Calculated properties

CoMoNb (space group Cm) (at 5 GPa) was studied in r2SCAN, where its DOS within ~0.4 eV of EF equals 0.956 states/eV per atom.
In₂Y₂SeS₅ (space group Cm) was studied in HSE06+D3, where its atomic volume equals 26 Å^3/atom.
RbRuF₆ (rubidium hexafluororuthenate(V)) (space group R3̄m) was studied in r2SCAN, where its net magnetization equals 0.4 μ_B/atom.
C₁₀H₁₀Cl₂HgN₆O₂ (space group P1̄) (at 6 GPa) was studied in r²SCAN+D3(BJ), where its theoretical band gap Eg equals 2.0 eV.